Calculated properties

At the MACE-MPA-0 (machine-learned potential) level, Pt$_2$Ge in P6$_3$/mmc (remark: doubtful: it relaxed to a cell whose proportions differ from the given one's by over 8%) shows a mean atomic volume of 15.7 Å3/atom.
According to DFT-PBE, zinc-blende SiGe in F-43m has a mean atomic volume of 22.1 Å3/atom.
According to DFT-PBE, TaNbMo$_3$Mn in R3m has a mean atomic volume of 16.3 Å3/atom.
According to DFT-PBE, TlGaBi$_2$ in P4/mmm (uniaxially strained by +1.6% along [100]) has a mean atomic volume of 29.6 Å3/atom.